Computed values

## Sc2PAs (R-3m)
r²SCAN results
C33: 167.3 GPa
C44: 76.69 GPa
isotropic Poisson ratio (VRH): 0.226
polycrystalline longitudinal sound velocity: 6.665 km/s
S-wave velocity of the polycrystalline material: 3.964 km/s
θD^el: 483.8 K

## Sc4As3Se (Cmmm), keeping the Sc4As3S lattice
r²SCAN results
density of states within about 0.2 eV of the Fermi energy: 0.228 states/eV per atom

## LaAu2AgGa2 (P-3m1)
r2SCAN+D3(BJ)+SOC results
density of states within about 0.2 eV of the Fermi energy: 0.462 states/eV per atom

## SiBiSe3 (R-3)
PET-OMat-S+D3(BJ) (machine-learned potential) results
lowest q = 0 optical phonon frequency ν_opt (minus sign if imaginary): 26.11 cm-1